Calculated properties

Ru(0001), with a quarter layer of O in hcp hollows (2×2), surface O atom (bonded to 3 Ru, and to Al of the adsorbate; 0.2 Å above the adsorbate-free surface's top heavy atom) beside reacted AlMe3 (split into C2H6Al (on O and Ru) and CH3 (on Ru)), coverage 0.99 per nm²; r²SCAN+rVV10 (remark: other products may be lower); smallest bonded O–Ru distance 2.07 angstrom; d_max(O–Ru) 2.14 angstrom; O–Al bond length to the adsorbate 1.84 angstrom
elementary step cyclo[C(CH2CH3)(SiI3)CHCHCHCH]* → C5H4Et* + SiI3* on the silicon-terminated NiSi2(111) surface; optB88-vdW//rev-vdW-DF2 (remark: the same calculation in rev-vdW-DF2 missed its lab check); energy barrier for the surface reaction from the adsorbed initial state 0.79 eV; E_TS − E(gas-phase reactant) -0.45 eV
an N vacancy near the interface of SiO2 on the polar faces of GaN, 1.3 Å into the GaN from interface 1, the Ga face, (0001), of GaN against SiO2, at a site bonded to 4 Ga; TASK (remark: one site in one model; one charge is only metastable; the defect moves or rebonds away from this site; includes a wider rearrangement of the stack; the same calculation in HSE06 missed its lab check); thermodynamic charge-state transition energy (-1/-2) from the valence band top of GaN 3.72 eV; thermodynamic charge-state transition energy (-1/-3) from the valence band top of GaN 3.73 eV
β-Si3N4, magnesium-vacancy pair (Mg_Si–V_N), N site with Si coordination number 3 and average bond distance 1.73 Å, supercell moment 0 μB for charge +1, 1 μB for charge 0; DFT (r2SCAN) (remark: a lower electronic state was found; one charge is never the lowest (negative U); such values missed their lab check); FWHM at 0 K of the luminescence from electron capture by a centre of charge +1 0.64 eV
TiAl3 (space group I4/mmm), Si on Ti's site, rich limits set by the pure elements or spontaneous vacancies, ignoring other compounds; PBEsol on r²SCAN geometries (remark: not checked against measurements); defect formation energy of dissolved Si, Ti-rich chemical potentials, bulk Si reference 2.70 eV; defect formation energy of dissolved Si, Al-rich chemical potentials, bulk Si reference 1.09 eV
amorphous phase of In-Ga-Zn-O with 5:1:3 cation stoichiometry, In atom (bonded to 6 O at 2.08 to 2.41 Å), quenched sample no. 1, free of defects; LAK on r²SCAN geometries (remark: such values missed their lab check, which had only other elements; a learned potential made the glass); ¹¹⁵In quadrupolar coupling constant C_Q 269 MHz
CoSi (space group P213), Co on Si's site paired with one Si vacancy; DFT (r2SCAN) (remark: not checked against measurements; uses lower magnetic states in which it wasn't relaxed); pairing energy (Si vacancy and Co on Si's site, > 0 is attractive) 0.20 eV
the gas-phase dissociation nBuNH2⁺ → CH3CH2CH2CHNH2⁺ + H, parent molecule: butylamine; ωB97M-V//ωB97X-D3(BJ) (remark: not checked against measurements); dissociation energy D_0 0.75 eV
freestanding Al2O3 thin film with (100) surfaces and 5 cation layers derived from the bulk θ structure (C2/m), hkl relative to a 11.8 Å × 2.9 Å × 5.6 Å cell, unpassivated; one-shot HSE06 on r²SCAN+rVV10 orbitals and geometries (remark: not checked against measurements); surface formation energy (mean of both faces) 0.98 J m⁻²; energy relative to the bulk α (corundum, R-3c) phase 244.9 meV per cation; energy of the crystal that it was cut from relative to the bulk α (corundum, R-3c) phase 45.1 meV per cation
Si, carbon-vacancy pair (C_Si–V_Si), total magnetization (μB): 1 for q = -1, 0 for q = -2; DFT (r2SCAN) (remark: the spin is unsure; one charge would lose its carrier to a band; such barriers missed their lab check, and real ones can be far lower); height of the crossing point above the initial-state minimum in the configuration coordinate diagram, electron capture at q = -1 0.09 eV; Marcus barrier for electron capture in charge state -1 0.06 eV
pristine Rh(111), Cl atom (in Cl4Mo; bonded to Mo, and to Rh of the surface; one of 2 alike) of the adsorbed product of the step MoCl5 → MoCl4* + Cl*, adsorbed at a surface density of 1.01 × 10¹⁴ per cm²; RPBE ΔSCF on r²SCAN+rVV10 geometries (remark: its lab check passed, but had no case like this; the product may have lower forms); Cl 2p3/2 BE (vs. E_F, one-point calibration to experiment) 198.45 eV
amorphous phase of In-Ga-Zn-O with 2:1:1 cation stoichiometry, O atom (bonded to 1 In and 3 Zn; 3.54 Å from the defect) at interstitial H (charge +1; as a hydroxyl; nearest metals Zn at 2.3 Å, In at 2.6 Å, In at 2.7 Å, In at 2.9 Å and In at 2.9 Å); DFT (r2SCAN) (remark: such values missed their lab check; a learned potential made the glass); ¹⁷O quadrupolar coupling constant C_Q 3.76 MHz; quadrupolar asymmetry parameter η_Q 0.48
the reaction cyclo[CH(SiCl)CHCHCHCH]* → cyclo[CH(Si)CHCHCHCH]* + Cl* on Ni/Si-terminated NiSi(010) (axes b < a < c); RPBE//rev-vdW-DF2 (remark: not checked against measurements); energy change of the surface reaction, each species adsorbed on its own 0.46 eV
amorphous phase of In-Ga-Zn-O with 5:1:6 cation stoichiometry, O atom (bonded to 4 Zn at 1.90 to 2.03 Å), quenched sample no. 2, free of defects; LAK on r²SCAN geometries (remark: such values missed their lab check; a learned potential made the glass); ¹⁷O quadrupolar coupling constant C_Q -3.45 MHz
reduced-density amorphous InGaZnO4 (ρ = 5.53 g cm⁻³), Ga atom (bonded to 4 O at 1.83 Å), quenched sample no. 8, free of defects; r²SCAN with semicore states (remark: such values missed their lab check; a learned potential made the glass); gallium-71 quadrupolar coupling C_Q -13.4 MHz
wurtzite GaN alloyed with Ca and Ti at 12.5% and 12.5% of the cation sites, respectively, stress-free, one Ga36Ca6Ti6N48 SQS, most favourable unconstrained ferroelectric reversal path identified in a cell of 48 f.u.; DFT (r2SCAN) (remark: not checked against measurements); switching barrier E_b 75.4 meV per formula unit
MoO2F2* → MoO2F* + F* on Mo(110); rev-vdW-DF2 (remark: this method puts whole depositions too far uphill); energy change of the surface reaction, each species adsorbed on its own -0.27 eV
β-Ga2O3, nitrogen-vacancy pair (N_O–V_O), in the lowest-energy configuration along its migration path; DD-r²SCAN (remark: a rival form or path lies close; not checked against measurements); lowest of the three principal elastic dipole components, charge -1, Fermi level pinned to the VBM (positive = lattice dilation) -6.4 eV; middle principal elastic dipole moment at charge -1, Fermi level at VBM (sign convention: positive expands the crystal) 1.4 eV; largest elastic dipole eigenvalue at charge -1, Fermi energy at the valence-band maximum (positive if the lattice expands) 5.7 eV
a-Ta2O5 with a surface OH coverage of 4.7 per nm², reaction MoCl5 → MoCl4* + Cl* at a full inhibitor layer of butylphosphonic acid (bound by BuPO3H2 + OH* → PC4H10O3* + H2O; 4.7 per nm²), A = 1.27 nm² per cell; HSE06-D3(BJ)//r²SCAN+rVV10 (remark: not checked against measurements; from a constrained structure, not a true saddle; one patch of a glass that a learned potential made; the slab has a lower form); apparent activation energy relative to the separated reactants 4.52 eV; surface reaction barrier starting from the adsorbed state 5.23 eV
gas-phase reaction Co(EtCp)2 → Co + [CH3][CH2][C]1[CH][CH][CH]([CH]2[CH][CH][CH][C]2[CH2][CH3])[CH]1; transition-state theory on PBE0-D3(BJ) with Lindemann falloff (remark: the same calculation in ωB97M-V missed its lab check on main-group rates; the saddle lies below the separated products; a ground state's spin is unsure; a bond opens before this saddle, over an unknown barrier; the products need a change of spin); upper-limit log10 k (k in s⁻¹) at 300 °C with 100 Pa of N2 as bath gas -18.0
gas-phase dissociation SnCl2(OiPr) → SnCl(OiPr) + Cl; B2GP-PLYP-D3(BJ)//ωB97X-D3(BJ) (remark: not checked against measurements); D_0 1.70 eV
gaseous Nb(NtBu)F, name: (tert-butylimido)fluoroniobium; binary-encounter-Bethe (BEB) theory on Hartree-Fock orbitals with an ωB97M-V threshold (remark: not checked against measurements; Hartree-Fock's electronic state may differ from DFT's); total EI cross section (50 eV) 16.8 Å²; total EI cross section (70 eV) 17.9 Å²; total EI cross section (100 eV) 17.6 Å²; total EI cross section (200 eV) 14.3 Å²; total EI cross section (500 eV) 8.54 Å²; total EI cross section (1000 eV) 5.22 Å²
gas-phase ion-pair formation e⁻ + AlCl(NMe2) → AlCl⁻ + NMe2⁺ + e⁻; PBE0-D3(BJ)//ωB97X-D3(BJ) (remark: not checked against measurements; a ground state's spin is unsure; the ion is taken intact, though it has a lower isomer); thermodynamic threshold (T = 0 K) 10.33 eV
2H-MoS2 (space group P63/mmc), interstitial Pt; hybrid DFT (HSE06) (remark: this charge state isn't settled); minimum Pt–S interatomic distance in charge state +1 2.19 angstrom